At the r2SCAN meta-GGA level, Be at infinite dilution in orthorhombic AlNb3C (space group Cmcm, orthorhombic) shows an E_sol(Be) of -0.06 eV, a solution energy of Be referenced to its chemical potential at saturation of 0.28 eV and a lattice volume change per dissolved beryllium atom of -6.0 Å3.